DFT results

crystal & system & functional & remark & workfunction [eV] \\
\hline
WNbS$_3$Se & ultrathin sheet, +1.5% in-plane uniaxial strain perpendicular to the shortest lattice vector, other dimensions fixed & GGA-PBE & doubtful & 5.8 \\
nickel monoxide & ultrathin sheet, under an in-plane biaxial strain of +1% & PW91 & - & 5.1 \\
WVS2Te2 & sheet, on the lattice of WMoS2Te2 & r²SCAN & doubtful & 4.6 \\
SbNbTe4 & sheet, +3% uniaxial strain in its plane, at right angles to a shortest lattice vector & GGA-PBEsol & - & 4.5 \\
WZrS$_3$Se & ultrathin sheet & HSE & doubtful: this k-mesh is coarse for a metal & 6.1 \\
diindium tritelluride & ultrathin sheet, using the Sb$_2$Te$_3$ cell parameters & r²SCAN & doubtful & 5.7 \\
AgGaSeTe & ultrathin sheet & GGA-PBEsol & doubtful & 5.5 \\
NbSSe & ultrathin sheet, uniaxial strain of -0.75% in the sheet plane, transverse to the shortest primitive vector & GGA-PBE & doubtful & 5.6 \\
CuAlPBr & sheet, -1% biaxial strain in its plane & r²SCAN & doubtful & 4.5 \\
TiSnSe$_4$ & ultrathin sheet & GGA-PBE & - & 5.8 \\
GeMoO3 & sheet & GGA-PBEsol & - & 4.8 \\
InSbTe3 & sheet & PBE+rVV10L & - & 5.0 \\
SnMoTe$_4$ & ultrathin sheet & r²SCAN & doubtful & 4.5 \\
ReSTe & ultrathin sheet & r²SCAN & doubtful & 3.8 \\
HfNbSe$_4$ & ultrathin sheet, uniaxial strain of -0.5% in the sheet plane, transverse to the shortest primitive vector & PBEsol+SOC & - & 5.0 \\
TiSnS$_2$Se$_2$ & ultrathin sheet & GGA-PBE & - & 5.8 \\